DFT results

Calculations on one Ne atom on free-standing monolayer h-BN with a triangular nine-atom hole (six B and three N) whose 9 rim atoms each carry one H with HSE06-D3(BJ) on r2SCAN+rVV10 geometries (remark: r2SCAN+rVV10 missed its lab check on the few such cases measured; partly strain, at r2SCAN+rVV10's lattice constant) yield a transition-state energy E_TS for crossing the membrane, relative to the free gas of 0.010 eV and a penetration barrier relative to the physisorption minimum of 0.053 eV. With RPBE-D3(0) on r2SCAN+rVV10 geometries, we obtain for one Cl₂ molecule on a freestanding h-BN monolayer with one hydrogen-passivated nanopore (a six-atom hexagon removed, 6 rim atoms, one H per rim atom) (remark: r2SCAN+rVV10 missed its lab check on the few such cases measured; bonds of the sheet break open; the molecule pulls one of the sheet's atoms from its place; HCl comes free of the sheet; one such state, which may not be the lowest) an energy relative to the free gas (dissociated) of -2.53 eV. Calculations on one H2S molecule on free-standing graphene with a six-atom hole (one ring) whose 6 rim atoms are replaced by N with RPBE-D3(0) on r2SCAN+rVV10 geometries (remark: r2SCAN+rVV10 missed its lab check on the few such cases measured; the molecule can also react with the sheet; partly strain, at r2SCAN+rVV10's lattice constant) yield a transition-state energy E_TS for crossing the membrane, relative to the free gas of 0.93 eV. With HSE06-D3(BJ) on r2SCAN+rVV10 geometries, we obtain for one Ne atom on free-standing graphene with a divacancy whose 4 rim atoms are replaced by O (remark: r2SCAN+rVV10 missed its lab check on the few such cases measured; partly strain, at r2SCAN+rVV10's lattice constant) a transition-state energy E_TS for crossing the membrane, relative to the free gas of 2.75 eV and a penetration barrier relative to the physisorption minimum of 2.79 eV. With r2SCAN+rVV10, we obtain for one O2 molecule on free-standing monolayer 1H-MoS2 with one S vacancy in the upper face (remark: r2SCAN+rVV10 missed its lab check on the few such cases measured; bonds of the sheet break open; one such state, which may not be the lowest) an energy relative to the free gas (dissociated and chemisorbed) of -3.58 eV. Calculations on one Xe atom on free-standing monolayer h-BN with a four-atom hole (one N and its three neighbours) whose 6 rim atoms are replaced by O with RPBE-D3(0) on r2SCAN+rVV10 geometries (remark: r2SCAN+rVV10 missed its lab check on the few such cases measured; partly strain, at r2SCAN+rVV10's lattice constant) yield a transition-state energy E_TS for crossing the membrane, relative to the free gas of 3.35 eV and a penetration barrier relative to the physisorption minimum of 3.50 eV. Calculations on one He atom on free-standing monolayer 1H-MoS2 with one S vacancy in the upper face with r2SCAN+rVV10 (remark: r2SCAN+rVV10 missed its lab check on the few such cases measured) yield a transition-state energy E_TS for crossing the membrane, relative to the free gas of 5.18 eV, an adsorption energy (in its physisorption well on the upper side, negative if bound) of -0.021 eV and a barrier to pass through the sheet from its physisorption well on the upper side of 5.20 eV. With HSE06-D3(BJ) on r2SCAN+rVV10 geometries, we obtain for one Kr atom on free-standing graphene with a six-atom hole (one ring) whose 6 rim atoms each carry one H (remark: r2SCAN+rVV10 missed its lab check on the few such cases measured; partly strain, at r2SCAN+rVV10's lattice constant) a transition-state energy E_TS for crossing the membrane, relative to the free gas of 3.05 eV and a penetration barrier relative to the physisorption minimum of 3.21 eV. With r2SCAN+rVV10, we obtain for one He atom on free-standing monolayer h-BN with a four-atom hole (one N and its three neighbours) whose 6 rim atoms each carry one H (remark: r2SCAN+rVV10 missed its lab check on the few such cases measured) a transition-state energy E_TS for crossing the membrane, relative to the free gas of 0.226 eV, a physisorption energy E_phys (negative if exothermic) of -0.018 eV and a penetration barrier relative to the physisorption minimum of 0.244 eV. With RPBE-D3(0) on r2SCAN+rVV10 geometries, we obtain for one Ar atom on free-standing monolayer 1H-MoS2 with one Mo vacancy (remark: r2SCAN+rVV10 missed its lab check on the few such cases measured; partly strain, at r2SCAN+rVV10's lattice constant) a transition-state energy E_TS for crossing the membrane, relative to the free gas of 4.47 eV. Calculations on one H2O molecule on free-standing pristine monolayer InSe with rev-vdW-DF2 on r2SCAN+rVV10 geometries (remark: r2SCAN+rVV10 missed its lab check on the few such cases measured; bonds of the sheet break open; partly strain, at r2SCAN+rVV10's lattice constant) yield a transition-state energy E_TS for crossing the membrane, relative to the free gas of 1.66 eV and a penetration barrier relative to the physisorption minimum of 1.80 eV. Calculations on one Xe atom on free-standing pristine hexagonal bilayer SiO2 with r2SCAN+rVV10 (remark: r2SCAN+rVV10 missed its lab check on the few such cases measured) yield a transition-state energy E_TS for crossing the membrane, relative to the free gas of 3.13 eV, a physisorption energy E_phys (negative if exothermic) of -0.156 eV, an intrapore well energy relative to the isolated guest of 0.87 eV, a penetration barrier relative to the physisorption minimum of 3.29 eV and an overall translocation barrier relative to the in-pore binding site of 2.26 eV. Calculations on a single Xe atom on freestanding graphene with a pore formed by removing one C₆ ring and replacing the 6 edge atoms with O with r2SCAN+rVV10 (remark: r2SCAN+rVV10 missed its lab check on the few such cases measured) yield a transition-state energy E_TS for crossing the membrane, relative to the free gas of 1.44 eV, a physisorption energy E_phys (negative if exothermic) of -0.181 eV and a penetration barrier relative to the physisorption minimum of 1.62 eV. Calculations on a single Ne atom on a pristine freestanding 1H-WS₂ monolayer with rev-vdW-DF2 on r2SCAN+rVV10 geometries (remark: r2SCAN+rVV10 missed its lab check on the few such cases measured; partly strain, at r2SCAN+rVV10's lattice constant) yield a transition-state energy E_TS for crossing the membrane, relative to the free gas of 8.85 eV, a penetration barrier relative to the physisorption minimum of 8.89 eV and an overall translocation barrier relative to the in-pore binding site of 0.025 eV. With RPBE-D3(0) on r2SCAN+rVV10 geometries, we obtain for one Ar atom on free-standing graphene with a six-atom hole (one ring) (remark: r2SCAN+rVV10 missed its lab check on the few such cases measured; partly strain, at r2SCAN+rVV10's lattice constant) a transition-state energy E_TS for crossing the membrane, relative to the free gas of 0.59 eV and a penetration barrier relative to the physisorption minimum of 0.68 eV. With RPBE-D3(0) on r2SCAN+rVV10 geometries, we obtain for one He atom on free-standing graphene with a divacancy (remark: r2SCAN+rVV10 missed its lab check on the few such cases measured; partly strain, at r2SCAN+rVV10's lattice constant) a transition-state energy E_TS for crossing the membrane, relative to the free gas of 3.24 eV and a penetration barrier relative to the physisorption minimum of 3.26 eV. With r2SCAN+rVV10, we obtain for one He atom on free-standing pristine monolayer InSe (remark: r2SCAN+rVV10 missed its lab check on the few such cases measured) a transition-state energy E_TS for crossing the membrane, relative to the free gas of 1.33 eV, a physisorption energy E_phys (negative if exothermic) of -0.010 eV, an intrapore well energy relative to the isolated guest of 0.55 eV, a penetration barrier relative to the physisorption minimum of 1.34 eV and an overall translocation barrier relative to the in-pore binding site of 0.78 eV. With RPBE-D3(0) on r2SCAN+rVV10 geometries, we obtain for one Kr atom on free-standing monolayer h-BN with a four-atom hole (one N and its three neighbours) whose 6 rim atoms are replaced by O (remark: r2SCAN+rVV10 missed its lab check on the few such cases measured; partly strain, at r2SCAN+rVV10's lattice constant) a transition-state energy E_TS for crossing the membrane, relative to the free gas of 2.30 eV and a penetration barrier relative to the physisorption minimum of 2.42 eV.